{"formula": "NaCaP", "sg": "F-43m", "xc": "r2SCAN", "density [g/cm³]": 2.02, "energy above competing phases [meV/atom]": -46, "cohesive energy [eV/atom]": 3.18}
{"formula": "NiZn2O4", "sg": "C2/m, no. 12", "xc": "r2SCAN", "density [g/cm³]": 5.98, "energy above competing phases [meV/atom]": 15, "cohesive energy [eV/atom]": 4.04}
{"formula": "CaY3CuAu3Si4", "sg": "Cmcm", "xc": "r2SCAN", "density [g/cm³]": 7.28, "energy above competing phases [meV/atom]": 78, "cohesive energy [eV/atom]": 4.70, "states at Fermi level [per eV per atom]": 0.49}
{"formula": "Sn3Cd4PbLi8Te16", "sg": "P-4m2, no. 115", "xc": "r2SCAN+rVV10", "density [g/cm³]": 4.97, "energy above competing phases [meV/atom]": 35, "cohesive energy [eV/atom]": 2.87}